First-principles data

Compound & Space group & Case & Functional & Remark & Result \\
\hline
Al(111) with a terrace F coverage of 0.9 nm⁻² & - & etch step *AlF2 + *F → AlF3(g) (the Al is an adatom, and takes F from the terrace), 1.10 nm² cell & r²SCAN+rVV10 & - & zero-point contribution to ΔE$_{rxn}$ to the separated products 0.00 eV \\
quartz (SiO$_2$) & #154 & F$_{\mathrm{O}}$ defect, net spin 1 μB at charge 0 and 0 μB at charge -1, in a metastable form at charge 0 & HISS & one charge is never the lowest (negative U); it has rearranged away from the named sites; such values missed their lab check & reorganisation energy λ for q = 0, starting at the q = -1 equilibrium geometry 3.04 eV; reorganisation energy λ for q = -1, starting at the q = 0 equilibrium geometry 3.25 eV \\
clean Cu(111) & - & O atom (bonded to 3 Cu of the surface) of reacted O3 (split into O2 (on Cu) and O (on Cu)), coverage 1.14 per nm² & r²SCAN ΔSCF on r²SCAN+rVV10 geometries & other products may be lower & O 1s binding energy (referenced to the Fermi level, calibrated to one measured line) 528.66 eV \\
(21$\bar{3}$0)-oriented 180° domain wall in ZnO with the wurtzite structure & - & an IDB* with a kink every 2½ cells, whose step moves those kinks, at +4% biaxial strain across the polar axis & r²SCAN+rVV10 & not checked against measurements & domain-wall energy 146.4 mJ/m²; activation energy per unit area for moving the entire domain wall one step 42.5 mJ/m²; electric field at which the barrier to whole-wall motion vanishes at 0 K 8.9 MV/cm; change in polarization across the domain wall 133.6 μC/cm² \\
the reaction AlHI* → AlI* + H* on Al/Ir-terminated IrAl(110) & - & - & rev-vdW-DF2 & this method missed its lab check; a bond is so stretched that an adsorbate may be little more than its pieces & forward barrier E$_a$,fwd, referenced to the adsorbed reactant 0.12 eV \\
electron-induced heterolytic cleavage AlOF$_2$ → AlF$_2$⁺ + O⁻ in the gas phase & - & - & ωB97M-V//ωB97X-D3(BJ) & not checked against measurements & E$_{th}$ (thermochemical, 0 K) 11.74 eV \\
Ir atom dissolved interstitially in amorphous SiO$_2$ & - & charge -1, mean over cells' lowest sites & r²SCAN & this method missed its lab check; a learned potential made the glass & shortest Ir–X distance (X = any atom) 1.96 Å \\
second intermediate in the aqueous cleavage of the Si-O bond of Si(OH)F2-OSiH3 (a cluster model of SiO2) by NH2OH (by its O) & - & 3 further explicit waters, etchant at 1 mol/L, associative path; at this point: adduct & B3LYP-D4/C-PCM & - & Si–O_LG distance (LG: leaving group) 1.720 Å \\
electron-induced heterolytic cleavage MoOBr → MoO⁺ + Br⁻ in the gas phase & - & - & B2GP-PLYP-D3(BJ)//ωB97X-D3(BJ) & not checked against measurements; a ground state's spin is unsure & E$_{th}$ (thermochemical, 0 K) 8.36 eV \\
elementary step SiH$_3$OC(CH$_3$)(CHC(CH$_3$)(O))* → SiH$_2$OC(CH$_3$)(CHC(CH$_3$)(O))* + H* over the Mo(110) slab & - & - & harmonic transition-state theory on rev-vdW-DF2 & this method missed its lab check on barriers; a lower, chelated state may have been missed; it probably has a faster way to split & log10 of the rate constant of the forward reaction in s⁻¹ at 200 °C 13.0; log10 of the rate constant of the forward reaction in s⁻¹ at 300 °C 13.1; log10 of the rate constant of the forward reaction in s⁻¹ at 400 °C 13.1 \\
gaseous MgCl(OMe)⁻ & - & doublet, anion of: chloro(methoxo)magnesium & ωB97X-D3(BJ) & - & Mg Hirshfeld charge 0.06 e; Cl Hirshfeld charge -0.51 e; Hirshfeld charge on the methoxy ligand -0.55 e; Hirshfeld spin population on the Mg atom 0.91; Hirshfeld spin population on the Cl atom 0.05; Hirshfeld spin population on the methoxy ligand 0.04 \\
F⁺ fragment ion production via e⁻ + MoF$_4$ → MoF$_3$ + F⁺ + 2e⁻ in the gas phase & - & - & B2GP-PLYP-D3(BJ)//ωB97X-D3(BJ) & not checked against measurements & E$_{th}$ (thermochemical, 0 K) 21.88 eV \\
clean W(110) & - & reaction C6H6N* + NH3 → aniline + NH2* at a full inhibitor layer of aniline (bound by aniline → C6H6N* + ½ H2; 2.0 per nm²), 1.48 nm² cell, gas at 10 Pa & transition-state theory on optB88-vdW//r²SCAN+rVV10 & r2SCAN+rVV10 missed its lab check on layers' densities and losses; the reference surface relaxed to a lower form & Arrhenius activation energy of the gaseous product's desorption step, 250 °C 1.44 eV; log10 of the rate coefficient for desorption of the gaseous product in s⁻¹ at 250 °C 6.0 \\
beta-Si3N4 & P63/m & interstitial Ti & r²SCAN with HSE06 band edges & a lower state may be missing; a further charge may be stable & lowest stable charge state -1 e \\
α-quartz GeO2 & P3121 & Cr on Ge's site & DD-RSH-CAM & - & d$_{min}$(Cr–O), q = -1 1.84 Å; off-center displacement of Cr (charge state -1) 0.17 Å \\
Si-I & - & Sc$_{\mathrm{Si}}$ defect, charge 0, spin 1/2, about Cs symmetry, nucleus: Si with 4 Si at 2.35 to 2.36 Å, 3.39 Å from the atom with the most spin, mean of 3 alike & r²SCAN on HSE06 geometries & sensitive to the k-mesh; rough, as it's sensitive to the k-mesh; the isotropic part lacks core polarization & isotropic hyperfine constant a(²⁹Si) -21.7 MHz; anisotropic ²⁹Si hyperfine constant b (A∥ = a + 2b) -4.05 MHz \\
amorphous InGaZnO_x (In/Ga/Zn molar ratio 2/1/2) & - & O atom (bonded to 1 In, 1 Ga and 2 Zn; to 1 In, 1 Ga and 1 Zn without the defect; 3.28 Å from the defect) at an O vacancy holding one H (charge -1; as H on metal; the missing O was bonded to 3 In and 1 Ga; nearest metals Ga at 1.6 Å, In at 2.2 Å, In at 2.4 Å, In at 2.5 Å and Ga at 3.4 Å) & LAK on r²SCAN geometries & such values missed their lab check; a learned potential made the glass; the structure isn't a minimum in HSE06; it may ionize in a larger cell; metals trap two of the electrons, and in HSE06 such forms are almost never as stable as charge +1 & ¹⁷O quadrupole coupling C_Q (eQV_zz/h) 3.20 MHz \\
magnesium oxide (MgO) & #225 & Ag$_{\mathrm{Mg}}$ defect, in its lowest form at each charge & HSE06 & not checked against measurements & charge-state transition level (0/+1) referenced to the VBM 1.65 eV; d(E$_T$ − E$_V$)/dp, +1/0 level 13 meV/GPa; pressure coefficient of E$_C$ − ε(+1/0) 52 meV/GPa \\
sigma-5 (310)[001] symmetric tilt grain boundary in fcc Ir with Cl impurity & - & one solute atom per 0.94 nm² & r²SCAN & this method missed its lab check & solute binding energy at the most stable site relative to a substitutional site in bulk Ir, negative if bound -2.32 eV \\
gas-phase negative ion formation via e⁻ + CuCl(NH$_3$) → Cu(NH$_3$) + Cl⁻ & - & - & PBE0-D3(BJ)//ωB97X-D3(BJ) & not checked against measurements & E$_{th}$ (thermochemical, 0 K) 1.36 eV \\
3C-SiC & F-43m & Sr on C's site, in the growth that favours it most, with chemical potentials relative to the elements of -0.88 eV for Sr and -0.41 eV for C & r²SCAN with HSE06 band edges & not converged with the cell's size; an unsure finite-size correction; not checked against measurements & defect formation energy at the valence band maximum (q = +4) 6.61 eV; defect formation energy at the valence band maximum (q = +3) 7.41 eV \\
N_O in a-InGaZnO$_4$ & - & at an O site originally bonded to Ga at 1.86 Å, Zn at 1.97 Å, In at 2.21 Å & DD-PBE0 & a learned potential made the glass; not checked against measurements, and a related check on crystals missed; a single hole may be bound too weakly; one site in one model & effective Hubbard correlation energy U of the defect -0.46 eV \\
amorphous InGaZnO_x (In/Ga/Zn molar ratio 1/1/4) & - & Zn atom (neighbours O at 2.02, 2.04, 2.08, 2.13, 2.35 and 2.36 Å; nearest metal Zn at 2.71 Å; 2.47 Å from the defect) at interstitial H (charge +1; as a hydroxyl; nearest metals Zn at 2.4 Å, Zn at 2.4 Å, Zn at 2.5 Å, Zn at 2.7 Å and Zn at 2.8 Å) & r²SCAN ΔSCF & not checked against measurements; a learned potential made the glass; without the cell's charged background, about 0.2 eV higher per unit of positive charge & ΔBE(Zn 2p) relative to the Zn mean in the defect-free film -0.34 eV \\
IrCl* + H* → Ir* + HCl* on the Si-terminated IrSi(011) surface (lattice parameters b < a < c) & - & - & harmonic transition-state theory on rev-vdW-DF2 & this method missed its lab check on barriers; only an estimate, as no saddle converged & lg(k$_f$/s⁻¹) at 200 °C, site-normalised, unit coverages -4.2; lg(k$_f$/s⁻¹) at 300 °C, site-normalised, unit coverages -1.2; lg(k$_f$/s⁻¹) at 400 °C, site-normalised, unit coverages 0.8; lg(k$_{rev}$/s⁻¹) at 300 °C, site-normalised, unit coverages 10.6 \\
CH$_3$C(CH)CH$_3$(ads) → CH$_3$C(C)CH$_3$(ads) + H(ads) on the Rh(111) surface & - & - & RPBE//rev-vdW-DF2 & not checked against measurements & reaction energy at infinite separation of the adsorbed species -0.53 eV \\
m-ZrO$_2$ & - & V$_{\mathrm{O}}$–V$_{\mathrm{O}}$ center, charge -1, spin 1/2, on the O site with 4 Zr at a mean 2.21 Å and the O site with 4 Zr at a mean 2.21 Å, about Ci symmetry, nucleus: O with 3 Zr at 2.06 to 2.12 Å, 2.06 Å from the atom with the most spin, mean of 2 alike & HSE06 & the sign means little, as η is near 1 & ¹⁷O quadrupolar coupling constant C$_Q$ -0.57 MHz; quadrupole asymmetry parameter 0.93 \\
ZnTe & F-43m & Si on Te's site & HSE06 & - & 0–0 transition energy for electron capture starting from charge state -1 1.19 eV; relaxation energy for electron capture in charge state -1 0.32 eV; mean phonon energy of the q → q − 1 electron-capture transition with q = -1 27 meV; lower limit of the Huang-Rhys parameter for electron capture at q = -1 11.9; configuration-coordinate crossing-point barrier for electron capture by the -1 charge state 0.60 eV; luminescence peak if a centre of charge -1 captures an electron radiatively 0.87 eV \\
wz-CoO(0001) with 5.7 bridging OH nm⁻², as a model of the native oxide on cobalt & - & reaction O-H* + Ru(EtCp)2 → O-Ru(EtCp)* + EtCpH (Ru(EtCp)2 = bis(ethylcyclopentadienyl)ruthenium), 1.40 nm² cell, gas at 10 Pa & transition-state theory on optB88-vdW//r²SCAN+rVV10 & r2SCAN+rVV10 missed its lab check on sticking probabilities; this method nearly closes the oxide's gap & log10(net TOF / s⁻¹) at 150 °C, without competing reactions -7.5; log10(net TOF / s⁻¹) at 250 °C, without competing reactions -6.2; log10(net TOF / s⁻¹) at 350 °C, without competing reactions -5.4; log10(net TOF / s⁻¹) at 450 °C, without competing reactions -4.7 \\
gas-phase reaction [ZnH(NEtMe)]2 → 2 ZnH(NEtMe) & - & - & CCSD(T)//PBE0-D3(BJ) & not checked against measurements & enthalpy change of dissociation at 298 K 165.6 kJ mol⁻¹ \\
second intermediate in the aqueous cleavage of the Ge-O bond of Ge(OH)2F-OGe(OH)3 (a cluster model of GeO2) by acid hydrolysis with H3O⁺ & - & 3 further explicit waters, etchant at 1 mol/L, associative path; at this point: adduct & B3LYP-D4/C-PCM & - & Ge–O_LG distance (LG: leaving group) 1.921 Å \\
the gas-phase dissociative electron attachment e⁻ + WF3Cl2 → WF2Cl2⁻ + F & - & - & B2GP-PLYP-D3(BJ)//ωB97X-D3(BJ) & not checked against measurements & E$_{th}$ (thermochemical, 0 K) 2.31 eV \\
Si$_{0.5}$Ge$_{0.5}$(100)-(2×1):H with one H per dimer atom & - & Si atom (in ClH2Si; bonded to 2 H and Cl, and to Si of the surface) of the adsorbed product of the step Si-H* + SiH2Cl2 → Si-SiH2Cl* + HCl, coverage 0.82 per nm² & PBEsol ΔSCF on r²SCAN+rVV10 geometries & not checked against measurements; one random arrangement of the alloy; the product may have lower forms & Si 2p3/2 core-level shift relative to Si bonded to 2 H and 2 Cl in gas-phase SiH$_2$Cl$_2$ -3.24 eV \\